DFT results

## otherwise H-saturated 4H-SiC(000-1), reaction H2O(g) → OH* + H* (dissociative adsorption) at two neighbouring top atoms (bare C and bare C), 0.98 nm² supercell
r2SCAN+rVV10 results
new O-C bond length in the product: 1.48 Å
new H-C bond length in the product: 1.10 Å